Simulation summary

Q: What does r2SCAN+rVV10 give for initially pristine α-Al2O3(1-102) after substitution of 2 F for each of 1.6 O atoms per nm² (1.22 nm² surface cell) (remark: a rebuilt layer, which a real surface needn't reach; from a provisional projection)?
A: The mean F-Al ICOHP for added F bonded to 2 Al is -4.91 eV and the average covalent bond order ICOBI between F and Al for newly added F bonded to 2 Al is 0.36.